DFT results

r²SCAN+U run on Rb2UI2Cl4 (space group I4/mmm, #139) finished: U magnetic moment = 1.86 Bohr magnetons
DFT-r2SCAN run on InCr2Se4 (space group Fd-3m) finished: In magnetic moment = 0.06 Bohr magnetons, Cr magnetic moment = 3.25 Bohr magnetons, Se magnetic moment = -0.10 Bohr magnetons
r²SCAN+U run on Ag7CrF12 (space group R-3) finished: Cr magnetic moment = 2.35 Bohr magnetons
DFT-r2SCAN run on MoRh2Al8 intermetallic (space group Immm, #71) finished: Mo magnetic moment = 0.40 Bohr magnetons
DFT-r2SCAN run on silver americium selenide (Ag3AmSe3) (space group R-3, #148) finished: Ag magnetic moment = -0.03 Bohr magnetons, Am magnetic moment = 6.15 Bohr magnetons, Se magnetic moment = -0.10 Bohr magnetons
r²SCAN+U run on calcium beryllium manganese oxide (Ca2BeMnO5) (space group Cmc21, #36) finished: Mn magnetic moment = 2.61 Bohr magnetons
DFT-r2SCAN run on Ni4PdCu intermetallic (space group C2/m, #12) finished: Pd magnetic moment = 0.22 Bohr magnetons
DFT-r2SCAN run on CeSeS (space group Immm, #71) finished: Ce magnetic moment = 0.77 Bohr magnetons, S magnetic moment = -0.03 Bohr magnetons